Simulation summary

Q: What does DFT-HSE06 give for Na2LiVS2Se2 [P2] (remark: doubtful: it includes the strain energy of another functional's geometry)?
A: The alloy formation enthalpy from the Cmm2 parent compounds Li₃VS₂Se₂ and Na₃VS₂Se₂ is -4.123 meV atom⁻¹.